First-principles data

According to DD-r2SCAN, Mg on Si's site in 4H-SiC in P63mc (on the quasi-cubic site of Si, net spin 2 μB at charge 0 and 1 μB at charge -1) has a mass-weighted displacement ΔQ between the charge states (0/-1) of 0.74 amu^½ Å and a largest displacement of an atom between the charge states (0/-1) of 0.07 Å.
According to HISS, a complex of a lattice vacancy and B on a lattice site ($\mathrm{Vac_{Si}}$–$\mathrm{B_{Si}}$) in Si (spin-polarized, total moment 0 μB at charge state +1 and 1 μB at charge state 0) has a mass-weighted displacement ΔQ between the charge states (+1/0) of 3.72 amu^½ Å and a largest displacement of an atom between the charge states (+1/0) of 0.38 Å.
According to r2SCAN, substitutional S on the O site ($\mathrm{S_{O}}$) in baddeleyite (ZrO$_2$) (3-fold Zr-coordinated O site, mean distance 2.09 Å, total magnetic moment 1 μB for q = +1 and 0 μB for q = 0) (remark: it has rearranged away from the named sites; one charge is never the lowest (negative U)) has a mass-weighted displacement ΔQ between the charge states (+1/0) of 2.51 amu^½ Å and a largest displacement of an atom between the charge states (+1/0) of 0.32 Å.
According to HSE06, substitutional Ag on the Hf site ($\mathrm{Ag_{Hf}}$) in m-HfO$_2$ (spin-polarized, total moment 1 μB at charge state -2 and 0 μB at charge state -3) has a mass-weighted displacement ΔQ between the charge states (-2/-3) of 4.70 amu^½ Å and a largest displacement of an atom between the charge states (-2/-3) of 0.41 Å.
At the HISS level, substitutional Ag on the Zn site ($\mathrm{Ag_{Zn}}$) in ZnO (spin-polarized, total moment 2 μB at charge state +1 and 1 μB at charge state 0) shows a mass-weighted displacement ΔQ between the charge states (+1/0) of 2.68 amu^½ Å and a largest displacement of an atom between the charge states (+1/0) of 0.18 Å.
According to HSE06, a-Al$_2$O$_3$/a-InGaZnO$_4$ interface with a nearby oxygen vacancy (site with 2 In and 2 Zn neighbors in amorphous InGaZnO$_4$, 5.1 Å away from interface 2) (remark: one site in one model; one charge is only metastable; the glass itself may hold the carrier; includes a wider rearrangement of the stack; not converged with the cell's size; a lower structure may be missing; this method missed its lab check; includes rebonding) has a mass-weighted displacement ΔQ between the charge states (+2/0) of 29.5 amu^½ Å.
At the HSE06 level, a complex of an O vacancy defect and a Ga vacancy defect ($\mathrm{Vac_{O}}$–$\mathrm{Vac_{Ga}}$) in InGaZnO$_4$ in P2/m, #10 (ordered cation arrangement, O site bonded to 2 Ga and 2 Zn at 1.99 Å on average, net magnetization 2 μB (q = +1), 1 μB (q = 0)) (remark: one charge is never the lowest (negative U)) shows a mass-weighted displacement ΔQ between the charge states (+1/0) of 3.20 amu^½ Å and a largest displacement of an atom between the charge states (+1/0) of 0.23 Å.
According to r2SCAN, Rh in an interstitial position ($\mathrm{Rh_{i}}$) in corundum (Al$_2$O$_3$) (total magnetic moment 0 μB for q = +3 and 1 μB for q = +2, metastable configuration at q = +3) has a mass-weighted displacement ΔQ between the charge states (+3/+2) of 1.44 amu^½ Å and a largest displacement of an atom between the charge states (+3/+2) of 0.18 Å.
According to HSE06, As on N's site in beta-Si3N4 in P63/m (on the N site with 3 Si neighbours at a mean 1.73 Å, net spin 1 μB at charge +1 and 0 μB at charge 0, in a metastable form at charge 0) (remark: one charge is never the lowest (negative U)) has a mass-weighted displacement ΔQ between the charge states (+1/0) of 1.06 amu^½ Å and a largest displacement of an atom between the charge states (+1/0) of 0.15 Å.
According to HSE06, an O dangling bond (backed by one Si) near the interface of SiO2 on Si(001) (model 4) (7.4 Å into the amorphous SiO2 from interface 1) (remark: one site in one model; this method missed its lab check) has a mass-weighted displacement ΔQ between the charge states (0/-1) of 2.4 amu^½ Å.
According to HSE06, V_O defect in the interface region of GeO$_2$ on Ge(001) (z = 4.9 Å into a-GeO$_2$ (z = 0 at interface 2), bonding neighbors: 2 Ge) (remark: one site in one model; one charge is only metastable; not converged with the cell's size; this method missed its lab check) has a mass-weighted displacement ΔQ between the charge states (+1/0) of 5.0 amu^½ Å.
At the HSE06 level, near-interfacial O_i defect in an a-SiO$_2$/a-InGaZnO$_4$ stack (2.9 Å into the amorphous InGaZnO4 from interface 2, bonded to 2 O + 1 Zn at charge +2, bonded to 1 In + 1 Si + 2 Zn at charge -2) (remark: one site in one model; the glass itself may hold the carrier; includes a wider rearrangement of the stack; not converged with the cell's size; an unsure charge correction; its depth differs with its charge; this method missed its lab check; includes rebonding) shows a mass-weighted displacement ΔQ between the charge states (0/-2) of 24.4 amu^½ Å.